DFT-PBEsol predicts that the (0 1 0) surface of α-PbO2 (thickness t = 5.9 Å) has a conduction band minimum below the vacuum level of 6.91 eV.
PBEsol+DMFT gives Se substituting for P in Cr6AlP [Pm-3] (1 in 4) a largest long-lived d-shell local moment in the paramagnetic state of 0.218 μ_B and a largest equal-time local magnetic moment of any d shell of 1.990 μ_B.
DFT-PBEsol predicts that MnNi4Ge6 (manganese nickel germanide) [I-42m, tetragonal] has a formation energy per atom of -0.13 eV/atom.
PET-OMat-S (machine-learned potential) predicts that Cl substituting for Se in chalcopyrite CuBSe2 [I-42d] (1 in 16) has a substitutional energy of 0.31 eV.